First-principles data

compound; symmetry; method; result
Mg5MnSb4; P3m1; r2SCAN+rVV10; "mean Bader basin volume (Mg) 7.4 Å³; mean Bader basin volume (Mn) 17.8 Å³; mean Bader basin volume (Sb) 49.9 Å³"
Y6Au5Zn; Cmmm; r2SCAN; "width of hyperbolic range 0.00 eV; mean interband ε2 from 800 to 2500 nm 33"